Mg2SrP2 (I4/mmm) | PBEsol (remark: without LO-TO splitting) | highest-frequency Γ mode without LO–TO splitting: 351 cm-1
Al2GaAs3 (P63mc) | HSE06 | calculated band gap Eg: 1.91 eV